* bare TiO2 rutile (110) surface, C atom (in C2H6In; bonded to 3 H and In; one of 2 alike) of the adsorbed product of the step InMe3 → InMe2* + Me*, adsorbate coverage of 0.87 per nm²: r²SCAN on r²SCAN+rVV10 geometries (remark: the product may have lower forms) Bader charge of C (ground state) -0.35 e, Bader charge of C (with the core hole, counting its charge) -1.19 e, adsorbate's gain of Bader electrons with the core hole (which overstates the charge transfer) 0.20, range of the initial-state C 1s shifts over the like atoms (highest less lowest) 0.22 eV